Ir(111) with a quarter monolayer of O adsorbed at fcc hollows in a (2×2) pattern, F atom (bonded to Ti; one of 2 alike) of intact adsorbed TiF4, adsorption density 0.98 nm⁻² by r2SCAN+rVV10 (remark: partly dissociated, with a bond stretched by over 18%; a bond of the surface opens) → F–Ti bond length 1.78 Å, height along the surface normal, measured from the adsorbate-free slab's topmost heavy atom 2.3 Å